Calculated properties

| Formula | Case | Functional | Remark | Result |
|---|---|---|---|---|
| elementary step CHCHC* → CHC* + CH* on the Co/Si termination of CoSi(100) in the presence of 16.2 preadsorbed Si atoms/nm² | 1.17 nm² surface supercell | r2SCAN+rVV10//rev-vdW-DF2 | not checked against measurements; the surface itself rearranges; the layer rearranges into a lower form than its reference; the layer is metastable; the slab's lower magnetic state isn't used | surface reaction energy ΔE, each adsorbate in its own cell -0.87 eV |
| dissociation of adsorbed CH₃CH into adsorbed CH₃C and H on Ir(211) | - | r2SCAN+rVV10//rev-vdW-DF2 | not checked against measurements | surface reaction energy ΔE, each adsorbate in its own cell -0.68 eV |
| SiI₃CH₂CHCH₂* -> SiI₂CH₂CHCH₂* + I* on IrSi(011) with Si termination, in the b < a < c setting | - | RPBE//rev-vdW-DF2 | not checked against measurements | surface reaction energy ΔE, each adsorbate in its own cell -1.83 eV |
| reaction Pt(PF₃)₄* → Pt(PF₃)₃* + PF₃* on Si-terminated PtSi(011) (axes b < a < c) | - | rev-vdW-DF2 | this method puts whole depositions too far uphill | surface reaction energy ΔE, each adsorbate in its own cell -0.80 eV |
| reaction Ru(CH3)Cp(CO)2* + H* → RuCp(CO)2* + CH4* on Ru(0001) | - | optB88-vdW//rev-vdW-DF2 | this method puts whole depositions too far uphill | surface reaction energy ΔE, each adsorbate in its own cell -0.80 eV |
| dimerized Si(100)-(2×1) slab bearing one NH₂ per dimer along one side of the row and one H per dimer along the other | reaction N-H* + SiMe3(NMe2) → N-SiMe3* + HNMe2 (SiMe3(NMe2) = (dimethylamino)trimethylsilane), 1.18 nm² surface unit cell | HSE06-D3(BJ)//r2SCAN+rVV10 | not checked against measurements | reaction energy from the separated reactants to the adsorbed products -0.88 eV; overall reaction energy, separated reactants to separated products -0.45 eV; by-product desorption energy 0.43 eV |
| the reaction RhH(CO)4* + H* → Rh(CO)4* + H2* on Rh(111) | - | optB88-vdW//rev-vdW-DF2 | this method puts whole depositions too far uphill; a bond is so stretched that an adsorbate may be little more than its pieces; a ligand is bound by another atom than usual | surface reaction energy ΔE, each adsorbate in its own cell -0.32 eV |
| a-SiO₂ (4.1 OH/nm²) | reaction O-H* + Si(nPr)(OMe)3 → O-Si(nPr)(OMe)2* + MeOH (Si(nPr)(OMe)3 = trimethoxy(propyl)silane), 1.45 nm² surface unit cell | optB88-vdW//r2SCAN+rVV10 | not checked against measurements; one patch of a glass that a learned potential made; the slab has a lower form | reaction energy from the separated reactants to the adsorbed products -1.44 eV; overall reaction energy, separated reactants to separated products -1.02 eV; by-product desorption energy 0.43 eV |
| a-HfO₂ (6.7 OH/nm²) | reaction O-H* + HfCl4 → O-HfCl3* + HCl at a full inhibitor layer of trimethoxy(propyl)silane (bound by Si(nPr)(OMe)3 + H* → SiC5H13O2* + CH4O; 2.5 per nm²), 1.19 nm² surface unit cell | optB88-vdW//r2SCAN+rVV10 | not checked against measurements; one patch of a glass that a learned potential made | overall reaction energy, separated reactants to separated products 0.11 eV |
| Mo(110) with 3.6 Br per nm² on its terrace | etch step *MoBr + *Br → MoBr2(g) (the Mo is an adatom, and takes Br from the terrace), 1.12 nm² cell | RPBE//r2SCAN+rVV10 | not checked against measurements; the open-shell product is less sure | energy of reaction with the products at infinite separation 4.38 eV; E_des of the gaseous product 4.60 eV |
| the reaction CH3CH* → CH3C* + H* on Co(0001) | - | rev-vdW-DF2 | not checked against measurements | surface reaction energy ΔE, each adsorbate in its own cell -0.59 eV |
| bare W(110) | reaction MeSO3H → O3SMe* + H* (by O-H scission; MeSO3H = methanesulfonic acid), 1.13 nm² cell | optB88-vdW//r2SCAN+rVV10 | not checked against measurements | reaction energy with the products still adsorbed and the surface annealed, referenced to the separated reactants -2.82 eV |